Computed values

- Nb2Cr3Mo (space group R-3m), +1% biaxial strain in the (0001) plane: hybrid DFT (HSE06) lowest optical phonon at the zone centre (negative if imaginary) 163.4 cm⁻¹
- Co₂InMg (space group Fm3̄m): SevenNet-l3i5 (machine-learned potential) lowest optical phonon at the zone centre (negative if imaginary) 124.8 cm⁻¹
- Hf₂N₄RuZr (space group P6̄m2): DFT (PBEsol) lowest optical phonon at the zone centre (negative if imaginary) -320.3 cm⁻¹
- HfO₃Zn (space group R3c), -0.75% [11̄00] uniaxial strain: DFT (PBEsol) lowest optical phonon at the zone centre (negative if imaginary) 79.93 cm⁻¹, mean electronic relative permittivity 4.827, long-wavelength refractive index (mean over directions) 2.197
- BaGa₃Sn (space group I4mm): DFT (PBEsol) lowest optical phonon at the zone centre (negative if imaginary) 52.96 cm⁻¹
- BaBi₂Mn₂ (space group I4/mmm), P = 1.5 GPa: MACE-MPA-0 (machine-learned potential) lowest optical phonon at the zone centre (negative if imaginary) 46.56 cm⁻¹
- AuBa₂ClO₂ (space group R3̄m), -1% (112̄0) biaxial strain: DFT (PBEsol) lowest optical phonon at the zone centre (negative if imaginary) 43.25 cm⁻¹, mean electronic relative permittivity 3.818, long-wavelength refractive index (mean over directions) 1.954
- AlB₂BaGaO₇ (space group R3), ε = +2.4% along [112̄0], all other strain components zero: DFT (r2SCAN) lowest optical phonon at the zone centre (negative if imaginary) 42.72 cm⁻¹, mean electronic relative permittivity 2.470, long-wavelength refractive index (mean over directions) 1.572
- HgSeSn (space group Cmme), -1% (001) biaxial strain: rVV10 lowest optical phonon at the zone centre (negative if imaginary) -35.11 cm⁻¹
- Al₃As₃GaP (space group Cm): r²SCAN+D3(BJ) lowest optical phonon at the zone centre (negative if imaginary) 73.75 cm⁻¹, mean electronic relative permittivity 8.571, long-wavelength refractive index (mean over directions) 2.928
- AlRbSi (space group P6̄m2): DFT (PBEsol) lowest optical phonon at the zone centre (negative if imaginary) 80.54 cm⁻¹
- MnPtO4 (space group I41md): DFT (PBEsol) lowest optical phonon at the zone centre (negative if imaginary) -91.01 cm⁻¹
- O₂S (space group Aea2), P = 2 GPa: HSE06+D3 lowest optical phonon at the zone centre (negative if imaginary) 69.05 cm⁻¹
- AuNi₄Yb (space group F4̄3m): MACE-MPA-0 (machine-learned potential) lowest optical phonon at the zone centre (negative if imaginary) 87.41 cm⁻¹
- Al₆As₄GaN₃ (space group C2/m): PET-OMat-S (machine-learned potential) lowest optical phonon at the zone centre (negative if imaginary) 47.61 cm⁻¹
- CaCu₄P₂ (space group R3̄m), using the CaCu₄As₂ cell parameters: DFT (r2SCAN) lowest optical phonon at the zone centre (negative if imaginary) -31.02 cm⁻¹